r2SCAN+U+rVV10 run on triclinic NH₄V₃O₇ [P-1, #2] finished: shear modulus = 41.4 GPa, Young's modulus = 106 GPa, Poisson ratio = 0.28, density = 3.24 g/cm³, hydrostatic bulk modulus = 68.5 GPa, universal anisotropy index = 1.4
r2SCAN meta-GGA run on tetragonal Mg₉InBi₂ [P4/mmm, #123] finished: absorption of a small sphere in water (400 to 700 nm) = 10 μm²/μm³, absorption of a small sphere in water (700 to 1350 nm) = 3.6 μm²/μm³